Simulation summary

Compound  Symmetry  System  Method  Remark  Result
second transition state in the aqueous oxidation of the Si-Si bond of SiH(OH)-Si on an edge of a ten-atom cage cut from silicon and capped with H, as on a (100) face (a cluster model of silicon) by H2SO5  -  3 further explicit waters, etchant at 1 mol/L, its parts already together, multistep oxidation; at this point: Si-O forms, Si-Si breaks, O-O breaks and H transfer  ωB97M-V/SMD//B3LYP-D4  -  Wiberg index of the scissile Si–Si bond to the leaving group 0.80; IAO charge on the central Si atom 0.92 e; IAO partial charge of the leaving silicon atom -0.01 e
SiO2 on Si0.75Ge0.25(110) strained to Si  -  O atom (bonded to 1 P at 1.61 Å and 1 Si at 1.63 Å with an angle of 152°; bonded to the added P; 1.8 Å into the amorphous SiO2 from the interface) at a Si dangling bond (backed by two O and one Si) with P in place of the Si (charge 0; 1.5 Å into the amorphous SiO2 from the interface) in a stack  PBEsol ΔSCF on HSE06 geometries  atoms' shifts narrowly missed their lab check; one small model of the interface  O 1s chemical shift relative to the same atom in the absence of the defect 0.15 eV; initial-state component of the O 1s CLS vs. the same atom in the defect-free cell 0.50 eV; final-state contribution to the O 1s core-level shift relative to the same atom without the defect -0.35 eV
bilayer of a-ZrO2 on top of a-Al2O3  -  Zr atom (bonded to 6 O at 1.94 to 2.64 Å; 2.1 Å from the defect's centre; 4.6 Å into the amorphous ZrO2 from the interface) at an O vacancy (charge +1; spin moment 1 μB; 5.7 Å into the amorphous ZrO2 from the interface) in a stack  PBEsol ΔSCF on HSE06 geometries  atoms' shifts narrowly missed their lab check; one small model of the interface; the mean of any spin-split line; includes a move of the unpaired electrons, which photoemission may not show  Zr 3d chemical shift relative to the same atom in the absence of the defect -0.29 eV
bixbyite indium(III) oxide  -  defect pair of Mg replacing In and an In monovacancy, lowest-energy configuration for each charge state  r²SCAN  the pair may not be bound; its two charges lie on unlike sites or axes; one charge would lose its carrier to a band; not checked against measurements  E(3-/-) - E_VBM 1.72 eV; ∂(ε(-1/-3) − E_VBM)/∂P 20 meV/GPa; pressure derivative of the (-1/-3) level depth below the conduction-band minimum 14 meV/GPa
C at the Σ13 (510)[001] symmetric tilt grain boundary in bcc W  -  1.3 solute atoms per nm²  RPBE  the same calculation in r2SCAN missed its lab check  lowest segregation energy E_seg,min with respect to the most stable solute site in bulk W (negative if bound) -2.76 eV
gaseous MoO(EtCp)2  -  -  ωB97X-D3(BJ)  -  total dipole moment 2.46 D
zinc-blende CdS  F-43m  interstitial Fe  DD-RSH-CAM  this charge state isn't settled  r_min(Fe–S), charge state q = +3 2.32 Å; r_min(Fe–S), charge state q = +2 2.43 Å
OH/H-terminated Si(100)-(2×1) (one of each per dimer, all OH on the same side of the dimer row)  -  band of the antisymmetric Mo-O stretch of O bonded to Mo and Si (mixed with the Si-O stretch of O bonded to Mo and Si; one mode per cell) at the reacting site after the step O-H* + O-MoO2Cl* → (O)2MoO2* + HCl (earlier: MoO2Cl2 binds at O-H and loses Cl as HCl), A_cell = 1.2 nm²  rev-vdW-DF2  the product may have lower forms  avg. bond length (stretching bonds) 1.893 Å
gas-phase dissociation NbCl4(NHtBu)⁺ → NbCl3(NHtBu)⁺ + Cl  -  -  ωB97M-V//ωB97X-D3(BJ)  not checked against measurements; the ion is at best metastable  dissociation energy (T = 0 K) 1.33 eV
shorted Hf0.5Zr0.5O2-based FeCAP (Pca21 phase, (111) orientation) with Rh(111) electrodes  -  6 cation planes thick, ordered alloy, fcc Rh strained to fit the film, abrupt single-domain model, polarization counted from cubic fluorite, with 1/2 N added for each outermost cation at its top interface, polarized away from the top interface  TASK on r²SCAN+rVV10 geometries  the same calculation in HSE06 missed its lab check  electron SBH at the interface on the tail side of the polarization vector 3.11 eV; n-type SBH (polarization into the interface) 2.58 eV; p-type SBH (polarization away from the interface) 2.21 eV; depth of the valence-band maximum below the electrode Fermi level (P toward the interface) 2.74 eV
amorphous oxide with a metal composition of In:Ga:Zn = 2:3:1  -  O atom (bonded to 1 In and 2 Ga; 3.87 Å from the defect) at interstitial H (charge -1; as H on metal; nearest metals In at 1.9 Å, In at 1.9 Å, In at 2.8 Å, Ga at 3.0 Å and Ga at 3.1 Å)  LAK on r²SCAN geometries  such values missed their lab check; a learned potential made the glass; usually not the lowest form at this charge; includes a lasting rearrangement of the glass; the sign means little, as η is near 1  C_Q(¹⁷O) 2.73 MHz
m-HfO2 (-111) slab in vacuum (P21/c, 5 cation layers)  -  with 6 adsorbed H2O per face in a 44 Å² surface unit cell  r²SCAN+rVV10  not checked against measurements; some molecules are loosely bound and turn easily; sensitive to the arrangement of H; the k-mesh can miss a band edge  average electron affinity (EA) of the top and bottom surfaces 0.91 eV
gaseous Mg2(C9H20NSi)4 in the saturated vapor over solid Mg2(C9H20NSi)4 (C9H20NSi has SMILES C[Si](C)(C)[N-]C1CCCCC1)  -  molecular crystal, space group P-1, 1 formula unit per primitive cell  PBE0-D4//rev-vdW-DF2  the same calculation in rev-vdW-DF2 missed its lab check on differences between like compounds; melting and decomposition are ignored; this method overstates metal-organics' vapor pressures, on average over tenfold; a very soft mode may overstate the entropy and pressure  yi at T_sat(1 Torr) 0.60
zinc-blende aluminum antimonide  -  C replacing Al, q = -1, defect density 1×10²⁰ cm⁻³, without phonon-carrier scattering  PBEsol (partly with r²SCAN force constants) + T-matrix and Boltzmann transport  the same calculation in r2SCAN missed its lab check on dopants that give free carriers; the defect's scattering is probably a little low; from a small supercell, whose images affect the defect strongly  relative lowering of the 300 K lattice thermal conductivity 37 %; excess thermal resistivity at 300 K 14 m K/kW
amorphous In-Ga-Zn oxide (In:Ga:Zn = 1:4:1)  -  Ga atom (with a share of the trapped electrons; neighbours O at 1.92, 1.93, 2.11 and 2.11 Å; nearest metal Ga at 2.48 Å; 2.54 Å from the defect) at an O vacancy holding one H (charge -1; as H on metal; the missing O was bonded to 1 In and 3 Ga; nearest metals Ga at 1.8 Å, Ga at 2.0 Å, In at 2.5 Å, Ga at 2.5 Å and Ga at 3.1 Å)  LAK ΔSCF on r²SCAN geometries  not checked against measurements; a learned potential made the glass; metals trap two of the electrons, and in HSE06 such forms are almost never as stable as charge +1; without the cell's charged background, about 0.2 eV higher per unit of positive charge  Ga 2p XPS binding energy shift vs. the mean over Ga atoms in the defect-free film -0.65 eV
clean rutile TiO2(110) surface  -  etch step NF3(g) → 2 F (each on 1 Ti) + NF (on 1 O), with the surface's Ti-O parted (NF3 breaking its N-F bond), A = 1.15 nm² per surface cell  ωB97M-V//r²SCAN+rVV10  not checked against measurements; sensitive to the slab's thickness  intrinsic barrier from the adsorbed state 1.09 eV; ETS relative to the separated reactants 0.60 eV; reverse barrier 4.52 eV; overall activation barrier (maximum energy increase from any state to a subsequent one) 1.09 eV
a-ZrSiO4  -  one H2O molecule  PBE0-D3(BJ) on r²SCAN+rVV10 geometries  not checked against measurements; a learned potential made the glass; for the intact gas, which may also react with the glass; in some cells one of the path's saddles is unconfirmed, so the barrier may be too low, or a lower path may be missing  overall permeation barrier along the optimal minimum-energy path (MEP) through the glass, referenced to the isolated gas species (5-cell median) 0.66 eV; energy barrier for diffusion along the easiest path through the glass (highest point minus lowest-energy site, median of 5 supercells) 1.67 eV
wurtzite AlN  P63mc  Ca on Al's site next to a vacancy of N, in its lowest form at each charge  DD-r²SCAN  not checked against measurements  defect relaxation volume for q = 0 8.8 Å^3; dE_f/dε for biaxial strain in the (001) plane, tension positive, q = 0 -235 meV/%; dE_f/dε for uniaxial stress ∥ [100] (ε > 0 in tension, q = 0, min. over orientations) -99 meV/%; strain derivative of the defect formation energy for uniaxial stress along [100] (tensile strain positive), charge state 0, maximum over defect orientations -52 meV/%
Si3Ge:Bi (P-4m2, [Bi] = 3.8×10²⁰ cm⁻³, 3.12% of Ge sites)  -  atomically ordered alloy, neutral dopants on a regular lattice, r2SCAN cell of the dopant-free crystal, SOC off  LAK on r²SCAN geometries  the same calculation in HSE06 missed its lab check; the sampled k-points may miss some valleys  optical effective mass m*_opt of the dopant-free host with as many extra electrons and a uniform neutralizing background 0.440 m_e; intraband plasma frequency of the pure host at equal electron doping with a homogeneous neutralizing background 1.09 eV
gas-phase abstraction Si(CH3)3(N(CH3)2) + Cl → Si(CH3)3(N(CH2)(CH3)) + HCl  -  -  collision theory for hard spheres 5 Å across  not checked against measurements; no saddle was found, and the real rate may be far lower  log10 of an upper limit on the rate constant (cm³ molecule⁻¹ s⁻¹) at 100 °C in the high-pressure limit -9.4; log10 of an upper limit on the rate constant (cm³ molecule⁻¹ s⁻¹) at 200 °C in the high-pressure limit -9.3; log10 of an upper limit on the rate constant (cm³ molecule⁻¹ s⁻¹) at 300 °C in the high-pressure limit -9.3; log10 of an upper limit on the rate constant (cm³ molecule⁻¹ s⁻¹) at 400 °C in the high-pressure limit -9.2
clean (111)-oriented copper surface  -  one impact of a neutral 5 eV O atom, normally incident, aimed 0.71 Å from one top-layer Cu atom and 1.90 Å from another, substrate temperature 0 K, depths relative to the highest substrate atom, negative above it  r²SCAN molecular dynamics  the total energy wasn't well conserved; one trajectory, not a mean  Ek(projectile) at t = 40.4 fs 5.55 eV; Ek(projectile) at t = 47.9 fs 5.72 eV; Ek(projectile) at t = 89.8 fs 4.71 eV; Ek(projectile) at t = 133.6 fs 3.35 eV; Ek(projectile) at t = 184.5 fs 4.55 eV; Ek(projectile) at t = 271 fs 0.45 eV
monoclinic zirconium dioxide  -  Ni replacing Zr, charge +1, spin 1/2, about C1 symmetry, nucleus: Zr with 7 O at 2.04 to 2.26 Å, 4.23 Å from the atom with the most spin  r²SCAN on HSE06 geometries  hardly checked against measurements for such a metal; a lower, rearranged state exists; the isotropic part is numerically unsure by about 3 MHz; the isotropic part lacks core polarization; in a test radical the isotropic part was over 25% off the all-electron value  isotropic ⁹¹Zr HFCC -0.45 MHz
rutile GeO2 (P42/mnm) with F/(F+O) = 2.08% (1.5×10²¹ cm⁻³)  -  periodic neutral impurities, r2SCAN lattice of the undoped host, spin-orbit coupling neglected  LAK on r²SCAN geometries  the same calculation in HSE06 missed its lab check  conductivity effective mass along c (pristine host, rigid-band model, same electron density) 0.429 m_e; m*_opt ⊥ c (undoped host, rigid bands, same n) 0.527 m_e
iodine loss from adsorbed SiICH2CHCH2 (SiICH2CHCH2* → SiCH2CHCH2* + I*) on the Ni/Si-terminated NiSi(010) slab with bulk axes b < a < c  -  -  optB88-vdW//rev-vdW-DF2  not checked against measurements  ΔE of reaction with adsorbates at infinite separation -0.02 eV
clean Ge(100)-p(2×2) with buckled dimers  -  reaction Ti(NMe2)4 → Ti(NMe2)3* + NMe2* (dissociative adsorption), lateral cell area of 1.28 nm²  HSE06-D3(BJ)//r²SCAN+rVV10  r2SCAN+rVV10 missed its lab check on barriers; a higher saddle may lie on the way; a more strongly bound state lies off this path; the saddle covers only a later part of the step  forward reaction barrier from the adsorbed state 0.30 eV; effective energy barrier (largest climb from any state to any later state on the path) 0.30 eV
Al diffusion along the coincidence-site-lattice interface between Mo(110) and β-Si3N4(0001)  -  15:2 supercell match, relative rotation 19.5°, with the strain (3.6% and 1.5%) applied to Si3N4  r²SCAN  this method missed its lab check; an idealized interface  activation energy Q for diffusion parallel to [-111], incl. any defect formation 3.71 eV; activation energy Q for diffusion parallel to [1-12], incl. any defect formation 3.61 eV; activation energy difference relative to bulk diffusion, along the easiest direction -0.84 eV; ΔQ + E_seg for the direction of lowest activation energy, with ΔQ = Qgb − Q_bulk -1.14 eV
interstitial-type O defect near the boundary of non-crystalline HfO2 on non-crystalline InGaZnO4  -  1.1 Å from interface 1 inside amorphous InGaZnO4, coordinated by 1 Hf + 1 O + 1 Zn in the +2 charge state and by 2 In + 1 Zn in the -2 state  HSE  one site in one model; a metastable level; includes a wider rearrangement of the stack; the defect moves or rebonds away from this site; this method missed its lab check  +1/0 trap level above the valence band edge of amorphous InGaZnO4 1.16 eV; CTL (+1/0) depth below the a-InGaZnO4 CBM 1.46 eV; +1/0 trap level above the valence band edge of amorphous HfO2 0.90 eV; CTL (+1/0) depth below the a-HfO2 CBM 4.65 eV
amorphous indium-gallium oxide (3:1 In:Ga)  -  H atom (neighbours In at 1.87 Å (which has 6 O), In at 2.14 Å (5 O); nearest O at 2.44 and 2.59 Å; H at 2.20 Å) at an O vacancy holding two H (charge 0; as two H on metals; the missing O was bonded to 3 In and 1 Ga; nearest metals In at 2.1 Å, Ga at 2.2 Å, In at 2.3 Å, In at 2.4 Å and In at 3.3 Å)  HSE06 on r²SCAN geometries  such values missed their lab check, which had only other elements; a learned potential made the glass  C_Q (e²qQ/h) of ²H 0.033 MHz; asymmetry parameter η of the electric field gradient tensor 0.64
HZO  Pc, no. 7  defect pair of Si replacing Hf and an O monovacancy, polar orthorhombic phase, Hf and Zr in alternate (001) planes, charge -1, spin 1/2, on the O site with 2 Hf and 1 Zr at a mean 2.11 Å, about C1 symmetry, nucleus: O with 2 Zr at 2.07 to 2.12 Å and 1 Hf at 2.13 Å, 2.77 Å from the atom with the most spin  PBEsol on HSE06 geometries  the sign means little, as η is near 1  ¹⁷O quadrupolar coupling constant CQ -1.10 MHz
orthorhombic (Pca2_1) HfO2(111) ferroelectric capacitor with Ru(0001) electrodes at zero bias  -  6 cation planes thick, hcp Ru strained to fit the film, abrupt single-domain model, polarization counted from cubic fluorite, polarized from bottom to top, with one O vacancy just above cation plane 1 from the bottom (by its place in the cubic fluorite), on a site that is threefold in the bulk, one per 45 Å², neutral cell  LDA on r²SCAN+rVV10 geometries  not checked against measurements; the vacancy moved to another sort of site, and these values are for that one  uncorrected vacancy formation energy referenced to O2 at 0 K 3.93 eV
gas-phase oxidative addition NbHCp2 + NH3 → NbH2(NH2)Cp2  -  -  transition-state theory with Eckart tunneling on PBE0-D3(BJ)//ωB97X-D3(BJ)  the same calculation in ωB97M-V missed its lab check on rates; needs a change of spin, so may be far slower; another path, which needs no crossing of spins, may set the rate; may be far slower at low pressure  log10 of the high-pressure-limit rate constant (cm³ molecule⁻¹ s⁻¹) for the singlet pathway at 100 °C -20.8; log10 of the high-pressure-limit rate constant (cm³ molecule⁻¹ s⁻¹) for the singlet pathway at 200 °C -19.4; log10 of the high-pressure-limit rate constant (cm³ molecule⁻¹ s⁻¹) for the singlet pathway at 300 °C -18.4; log10 of the high-pressure-limit rate constant (cm³ molecule⁻¹ s⁻¹) for the singlet pathway at 400 °C -17.7
O vacancy near the interface of amorphous Al2O3 on one-layer MoS2  -  layer: amorphous Al2O3, distance from interface 1: 1.5 Å, bonded atoms: 3 Al  r²SCAN+rVV10  one site in one model; one charge is only metastable; includes a wider rearrangement of the stack; not converged with the cell's size; a lower structure may be missing; the same calculation in HSE06 missed its lab check  trap level Et(+2/0) measured from EV of the MoS2 monolayer 2.55 eV